Calculated properties

When a near-interface Ga dangling bond (three N neighbours) with an extra O, SiO2 on polar-face Al0.25Ga0.75N (in Al0.25Ga0.75N, 0.6 Å from the metal-polar Al0.25Ga0.75N(0001)/SiO2 interface (no. 1)) is calculated with HISS (remark: one site in one model; shallow levels aren't counted; a lower structure may be missing; the passivant also bonds to other atoms; the passivant doesn't stay bonded at the defect; the defect moves or rebonds away from this site), the charge state with minimum formation energy at the Al0.25Ga0.75N VBM is 1 e and the thermodynamically stable charge state at E_F = E_CBM in Al0.25Ga0.75N is -1 e.
When Se substituted for the threefold-coordinated N of a dangling bond backed by three Ga, near the interface of Si3N4 with the polar faces of Al0.25Ga0.75N (1.0 Å deep in Al0.25Ga0.75N, interface 2, N-face (000-1) Al0.25Ga0.75N/Si3N4) is calculated with TASK (remark: one site in one model; shallow levels aren't counted), the charge state with minimum formation energy at the Al0.25Ga0.75N VBM is 2 e and the thermodynamically stable charge state at E_F = E_CBM in Al0.25Ga0.75N is 0.00 e.